Calculated properties

Crystal	Symmetry	System	Functional	Remark	Result
SrCuTaS$_{4}$	P2$_{1}$/m, #11	point defect Pd$_\text{Cu}$, 1 in 4	r²SCAN	doubtful	calculated largest E$_{g}$ near the Fermi energy 1.566 eV
Mg$_{4}$Rh$_{5}$Ge(110) surface	P4/mmm, #123	8.6 Å film	PBEsol	-	N(E) within ~0.2 eV of E$_{F}$ 0.801 states/eV per atom
La$_{3}$NTeSe	P2$_{1}$/m, #11	-	PBEsol	-	Debye characteristic temperature from elastic data 228.4 K
LiO	P4$_{2}$/mnm, #136	neutral point defect V$_\text{Li}$, 32-atom cell	r2SCAN+D3(BJ)	-	net spin magnetic moment per cell 0.999 Bohr magnetons; largest local magnetic moment (spin contribution) 0.303 Bohr magnetons
Sc$_{2}$Co$_{3}$Ga(10-10) surface	P6$_{3}$/mmc, #194	8.6 Å film	r²SCAN	-	surface energy σ 1.90 J m-2
Ti$_{5}$Co$_{3}$	P6$_{3}$/mcm, #193	neutral point defect V$_\text{Co}$, 32-atom cell	SOGGA	-	N(E) within ~0.4 eV of E$_{F}$ 1.238 states/eV per atom
YFe$_{2}$Ge$_{2}$	I4/mmm, #139	point defect Al$_\text{Fe}$, 1 in 10	PBEsol+DMFT	-	largest screened d-shell local moment in the paramagnetic phase 0.860 Bohr magnetons; instantaneous d-shell moment (maximum over sites) 1.911 Bohr magnetons
Zr3SiN	Cmcm	(100) surface, 6.9 Å film	LDA	-	WF 3.48 eV